Computed values

transition-state theory on optB88-vdW//r²SCAN+rVV10 (no better than guessing on published processes) predicts that the initial uptake of bis(2,4-dimethylpentadienyl)ruthenium after the inhibitor acetic acid (100 Pa; a layer with a one-molecule gap in each cell wherever it stays, which leaves SiOCH with none) on bare Ru(0001) versus methylated amorphous SiO2 (a model of SiOCH), with 2.8 Si-CH3 and 1.4 OH per nm² (precursor at 10 Pa) (remark: r2SCAN+rVV10 missed its lab check on sticking probabilities; first steps on ideal surfaces, not a film's selectivity; one patch of a glass that a learned potential made; the slab may have a lower form; this approach missed its lab check on selectivity; uptake on Ru(0001) is rough; uptake on SiOCH may be too low) has a log10 of the uptake rate on Ru(0001) over that on SiOCH (150 °C) of -12.6, a log10 of the uptake rate on Ru(0001) over that on SiOCH (250 °C) of -10.7 and a log10 of the uptake rate on Ru(0001) over that on SiOCH (350 °C) of -9.3.